Simulation summary

crystal & space group & observed & functional & E$_{f}$ [eV atom⁻¹] \\
\hline
Zn$_{2}$AuF$_{5}$ & C2/c & - & r2SCAN0 & -2.13 \\
antifluorite lithium telluride & Fm$\bar{3}$m & formation enthalpy = -85 kcal/mol (298 K) & r2SCAN+rVV10 & -1.18 \\
K$_{2}$CuAs & Cmcm & - & HSE & -0.42 \\
ordered Hg$_{0.5}$Zn$_{0.5}$Te$_{0.75}$S$_{0.25}$ & C2 & - & r2SCAN+rVV10 & -0.39 \\
LaIrIn$_{2}$ & Cmcm & - & r²SCAN & -0.70 \\
tetragonal Nb$_{5}$Ge$_{3}$ & - & - & r²SCAN & -0.54 \\
LuAsO4 & I41/amd & - & HSE & -2.46 \\
KNaTe & Pnma & - & r²SCAN & -1.22 \\
ε-FeSi-type nickel monosilicide & - & NiSi (Pnma): formation enthalpy = -20.6 kcal/mol (298 K) & r²SCAN & -0.37 \\
La3Cu4As4O2 & I4/mmm & - & r²SCAN & -1.51 \\
chalcopyrite LISe & - & - & r2SCAN+rVV10 & -1.03 \\
Zr$_{3}$AlO & Pm$\bar{3}$m & - & GGA-PBEsol & -1.26 \\
ZnAl2GeN4 & I-42m & - & r2SCAN+D4 & -1.03 \\
Ca2Ho3Se6 & C2/m & - & r2SCAN+rVV10 & -2.23 \\
In$_{2}$Sn$_{3}$Sb$_{2}$ & Pnnm & - & r2SCAN+rVV10 & 0.13 \\
ilmenite-type MgSnO3 & R-3 & - & HSE06+D3 & -2.25 \\
Mn$_{2}$Pt$_{5}$Zn & Pbam & - & r²SCAN & -0.60 \\
W2Si & Fddd & - & r²SCAN & -0.16 \\
Hf$_{3}$Zr$_{2}$Si$_{4}$ & P2$_{1}$/c & - & r²SCAN & -0.92 \\
TiAs & P63/mmc & - & r2SCAN+rVV10 & -1.08 \\
Ga(IO3)3 & P63 & - & r²SCAN & -0.62 \\
RuZn6 & Pm-3 & - & r²SCAN & 0.11 \\
Ag2MnSnS4 & Pmn21 & - & r²SCAN & -0.53 \\
CaY$_{2}$S$_{4}$ & Pnma & - & r2SCAN+rVV10 & -2.45 \\